copper palladium oxide CuPd$_3$O$_4$ (space group Pmna), start: r²SCAN+U
functional: DFT (r²SCAN+U)
r²SCAN+U bandgap before the G₀W₀ correction: 0.24 eV